{"compound": "Nb₅GaSb₂", "space_group": "C2/c", "method": "HSE06", "near-Fermi-level density of states (DOS, window half-width ≈ 0.4 eV) [states/eV per atom]": 0.397}
{"compound": "Al₄Hf₂NbC₆", "space_group": "R3̄m", "system": "point defect Zr_Hf, site fraction 1/8", "method": "PBEsol", "near-Fermi-level density of states (DOS, window half-width ≈ 0.4 eV) [states/eV per atom]": 0.189}
{"compound": "TiMo₃S₂Se₆", "space_group": "P3m1", "system": "neutral point defect V_S (site 2 of 2), 48-atom supercell", "method": "r2SCAN+rVV10", "near-Fermi-level density of states (DOS, window half-width ≈ 0.4 eV) [states/eV per atom]": 0.163}
{"compound": "Mg₁₄ZnSi", "space_group": "P6̄m2", "system": "neutral point defect V_Mg (next to 10 Mg, 1 Si and 1 Zn), 32-atom supercell", "method": "HISS", "near-Fermi-level density of states (DOS, window half-width ≈ 0.4 eV) [states/eV per atom]": 0.333}
{"compound": "La2Ni4GaSi3", "space_group": "P-4m2", "method": "r2SCAN", "near-Fermi-level density of states (DOS, window half-width ≈ 0.4 eV) [states/eV per atom]": 0.664}
{"compound": "LaPd₂Al₂", "space_group": "P4/nmm", "system": "point defect Zn_Pd (4-fold site), site fraction 1/16", "method": "HSE06", "near-Fermi-level density of states (DOS, window half-width ≈ 0.4 eV) [states/eV per atom]": 0.578}
{"compound": "In₃S₄", "space_group": "I4₁/amd", "system": "point defect Mg_In (6-fold site), site fraction 1/12", "method": "r2SCAN", "near-Fermi-level density of states (DOS, window half-width ≈ 0.4 eV) [states/eV per atom]": 0.280}
{"compound": "Ba3Au2Zn2P4", "space_group": "P-3m1", "method": "PBEsol", "near-Fermi-level density of states (DOS, window half-width ≈ 0.4 eV) [states/eV per atom]": 0.202}